Calculated properties

Within LAK, F-substituted O site in an a-HfO2 stack with TiN(111) electrodes on both sides and 5.2 more O per square nanometre (1.9 Å from the outermost electrode layer at interface 1, site with 1 Hf + 3 Ti nearest neighbours, areal density 8.6×10¹³ cm⁻²) (remark: one site in one model; the defect moves or rebonds away from this site; includes a wider rearrangement of the stack; another form of the defect shifts it differently; only its sign was checked against measurements) is found to have a shift of the electron barrier (positive if the effective work function rises) of 0.51 eV.